{"formula": "Be2O3Zn", "sg": "Cmc21", "xc": "DFT-r2SCAN", "bulk modulus [GPa]": 197}
{"formula": "CsNa2P11", "sg": "R32", "xc": "DFT-r2SCAN", "magnetic moment [μB per atom]": 0.00}
{"formula": "B6NpO12", "sg": "P1", "xc": "r²SCAN+rVV10", "remark": "the magnetic order is undecided", "magnetic moment [μB per atom]": 0.00}
{"formula": "AlLaO6Te(10-10) surface", "sg": "P-31c", "xc": "DFT-r2SCAN", "surface energy [J/m²]": 1.22}
{"formula": "Ca2O6TiV", "sg": "P21/c", "xc": "DFT-HSE06", "remark": "the magnetic order is undecided", "largest atomic moment [μB]": 0.77, "magnetisation [T]": 0.11, "lead of parallel spins over the best other order [meV per magnetic atom]": 0.0}
{"formula": "CCuGe2Ta3", "sg": "Fd-3m", "xc": "DFT-r2SCAN", "density [g/cm³]": 12.90, "energy above competing phases [meV/atom]": 112, "cohesive energy [eV/atom]": 6.46, "states at Fermi level [per eV per atom]": 0.52}
{"formula": "B14Ba3", "sg": "P4/mmm", "xc": "r²SCAN+rVV10", "magnetic moment [μB per atom]": 0.00}
{"formula": "CoGa5Tm(101) surface", "sg": "P4/mmm", "case": "no spin", "xc": "DFT-r2SCAN", "work function [eV]": 3.69}
{"formula": "AsB6N4", "sg": "P-3", "xc": "DFT-HSE06", "theoretical band gap [eV]": 0.00}
{"formula": "ClSSc", "sg": "Pmmn", "case": "Zn_{Sc} defect", "xc": "the study of a defect (r²SCAN+rVV10, against HSE06's band edges)", "defect's formation energy in mid-gap, under the growth that favours it [eV]": 1.14}
{"formula": "orthorhombic Ni2Si(101) surface", "case": "no spin", "xc": "DFT-r2SCAN", "work function [eV]": 4.95, "lab value": "Ni2Si (Pnma): work function 4.9 eV"}
{"formula": "Ga2Hf6N5Y4(203) surface", "sg": "C2/m", "xc": "DFT-PBEsol", "surface energy [J/m²]": 1.84}
{"formula": "CsVF3", "sg": "R-3m", "xc": "r²SCAN+U", "magnetic moment [μB per atom]": 0.00}
{"formula": "CaHf7S12", "sg": "C2/m", "xc": "DFT-r2SCAN", "formation energy [eV per atom]": -1.82}
{"formula": "Ir2MoOs(001) surface", "sg": "Cmcm", "xc": "RPBE", "adsorption energy of N by RPBE [eV]": -0.65, "adsorption energy of O by RPBE [eV]": -0.44, "adsorption energy of N less that of O by RPBE [eV]": -0.21}
{"formula": "IrMgO8SbSnZn", "sg": "P21", "xc": "DFT-r2SCAN", "magnetic moment [μB per atom]": 0.00}
{"formula": "Ba4Ga3O18Pb2Ta3", "sg": "Imm2", "xc": "DFT-r2SCAN", "shear modulus [GPa]": 88, "Young's modulus [GPa]": 223}
{"formula": "InIr3S3Te2", "sg": "P212121", "xc": "r²SCAN+rVV10", "bulk modulus [GPa]": 149}
{"formula": "Mo3Sc", "sg": "P4/nmm", "xc": "DFT-r2SCAN", "formation energy [eV per atom]": 0.01}
{"formula": "Ag2B2CaNaPt6(10-13) surface", "sg": "P6/mmm", "xc": "DFT-r2SCAN", "surface energy [J/m²]": 1.39}
{"formula": "BrPaS2", "sg": "Cmcm", "xc": "r²SCAN+rVV10", "volume [Å³ per atom]": 24.1}
{"formula": "HfLu2O4S5Zn4(701) surface", "sg": "C222", "xc": "DFT-r2SCAN", "surface energy [J/m²]": 0.86}
{"formula": "B2C2Nd2SeTe", "sg": "Aea2", "xc": "r²SCAN+rVV10", "mean surface energy of the equilibrium shape [J/m²]": 0.57, "share of the equilibrium shape on its main form of face [%]": 66, "flatness of the equilibrium shape": 4.66, "elongation of the equilibrium shape": 1.01, "sphericity of the equilibrium shape": 0.65, "formation energy of a 5 nm particle [eV per atom]": -0.871}
{"formula": "As2BRb3(011) surface", "sg": "Immm", "xc": "r²SCAN+rVV10", "surface energy [J/m²]": 0.28}
{"formula": "AsCaIMg", "sg": "R-3m", "case": "Li_{Mg} defect", "xc": "the study of a defect (r²SCAN+rVV10, against HSE06's band edges, with one trapped carrier's self-interaction removed)", "defect's formation energy in mid-gap, under the growth that favours it [eV]": 0.11}
{"formula": "Ca2HfO13Si3Y2", "sg": "P-1", "xc": "r²SCAN+rVV10", "shear modulus [GPa]": 57, "Young's modulus [GPa]": 147}
{"formula": "Be3C3Sc2", "sg": "P63/mcm", "xc": "DFT-r2SCAN", "density [g/cm³]": 3.03, "energy above competing phases [meV/atom]": 248, "cohesive energy [eV/atom]": 5.55}
{"formula": "As4Mg2SiSn", "sg": "I-4", "xc": "r²SCAN+rVV10", "magnetic moment [μB per atom]": 0.00}
{"formula": "Pd37Se30", "sg": "Pm-3m", "xc": "DFT-r2SCAN", "formation energy [eV per atom]": -0.36}
{"formula": "Hg4GeTe5", "sg": "P21", "xc": "r²SCAN+rVV10", "density [g/cm³]": 7.15, "energy above competing phases [meV/atom]": 67, "cohesive energy [eV/atom]": 2.03}
{"formula": "KNa7", "sg": "Fm-3m", "case": "(311) surface", "xc": "DFT-r2SCAN", "surface energy [J/m²]": 0.20}
{"formula": "CsGa3Te3Zr3", "sg": "Immm", "xc": "r²SCAN+rVV10", "bulk modulus [GPa]": 47}